First-principles data

Nb4CuGaC2 (P-6m2), (11-20) surface, 4.7 Å film
functional: HSE06
calculated band gap Eg: 0.00 eV

NbWCr2 (P4/mmm, No. 123), hafnium replacing tungsten, 1 out of 8
functional: LDA
remark: doubtful: it includes the strain energy of another functional's geometry
energy of substitution: 0.22 eV

SrAu2Al2 (P4/nmm)
functional: HSE06
remark: doubtful: it includes the strain energy of another functional's geometry
E_f: -0.64 eV/atom

Ti5V3C4 (Cm), neutral C vacancy (site 4 of 4), 36-atom cell, from the pure elements
functional: PBEsol
energy of formation: 2.62 eV

(001) rock-salt chromium(III) nitride surface, 4.1-Å-thick slab
functional: r2SCAN
remark: not the ground state; doubtful
magnetic moment per atom: 1.50 μB/atom

CuFeBr3I (P1), S substituting for Br (site 2 of 3), 1 in 12
functional: PBEsol
net magnetic moment of the simulation cell (spin only): 1 Bohr magnetons
maximum local spin moment: 3.502 Bohr magnetons

Li2SiF6 (lithium silicofluoride) (P321, No. 150)
functional: r2SCAN
remark: doubtful
harmonic mean of the directional hole effective masses: 4.674 m_e

Fe3Co4, thin film exposing the (001) face, roughly 10 Å in thickness, corresponding to a {100} face of the cubic parent
functional: r2SCAN
WF: 4.04 eV

(110) LuAu4 surface (I4/m, No. 87), 14.1-Å-thick slab
functional: PBEsol
surface energy σ: 1.38 J m⁻²

ScAl5As5Se (P1, No. 1)
functional: PBEsol
S-wave velocity of the polycrystalline material: 3.236 km/s
θD from elastic constants: 404.4 K

BiIn2SbTe6 (Cm, No. 8), sulfur replacing tellurium (site 6 of 6), 1 out of 18
functional: r2SCANh
calculated widest DOS gap near the Fermi level EF: 0.475 eV
calculated energy gap between occupied and unoccupied states: 0.475 eV

Y2CBr2 (R-3m, No. 166), two-dimensional crystal, layer count 3
functional: rVV10
calculated band gap Eg: 0.87 eV

Cu4Al3GaO8 (C2/m, No. 12)
functional: SevenNet-l3i5 (machine-learned potential)
Voigt–Reuss–Hill shear modulus: 67.84 GPa
Hill-averaged Young's modulus: 179.2 GPa
highest Γ-point phonon frequency of the simulation cell: 768.7 cm⁻¹
energy of mixing ΔE_mix (reference states: CuAlO2 and CuGaO2, both in space group P63/mmc): 4.534 meV atom⁻¹
VRH Poisson's ratio: 0.320
polycrystalline longitudinal sound velocity: 6.977 km/s

Ba2SiSSe3 (P21/m, No. 11)
functional: r2SCAN+SOC
calculated widest DOS gap near the Fermi level EF: 2.886 eV
calculated energy gap between occupied and unoccupied states: 2.886 eV

Fe3Ir8, (100) film, about 8 Å thick ({510} on the underlying cubic axes), with Co for the outermost Ir
functional: PBEsol
WF: 4.99 eV

CdIn4P4Se (R3m)
functional: PET-OMat-S (machine-learned potential)
E_f: -0.30 eV/atom